Calculated properties

crystal & symmetry & system & functional & remark & energy of substitution [eV] \\
\hline
rock-salt TaC & - & Zn substitutional on Ta (Zn_Ta), 1 out of 27 & HSE06 & - & 3.66 \\
Cd8S4SeTe3 & Pm, monoclinic & P substitutional on S (P_S) (site 2 of 4), 1 out of 8 & r2SCAN+D4 & - & 2.14 \\
Zn2TiO4 & P4322 & V substituting for Ti, 1 in 4 & SCAN+rVV10 & doubtful: it includes the strain energy of another functional's geometry & 2.25 \\
C15 TiCo2 & Fd-3m, cubic & La substitutional on Ti (La_Ti), 1 out of 8 & HSE06 & doubtful: it includes the strain energy of another functional's geometry & 1.36 \\
BaLaSi2 & P21/m, monoclinic & Sr substitutional on Ba (Sr_Ba), 1 out of 8 & PET-MAD-S 1.6 (machine-learned potential) & - & 0.06 \\
Hf6Zr2N & Fm-3m & W substituting for Hf, 1 in 24 & HSE06 & - & 1.46 \\
MgPd3In3 & R-3m, rhombohedral & Ag substitutional on In (Ag_In), 1 out of 12 & r²SCAN & doubtful & 0.47 \\
cubic inverse perovskite Ca3GeO & - & Ba substitutional on Ca (Ba_Ca), 1 out of 21 & PBEsol & - & 0.96 \\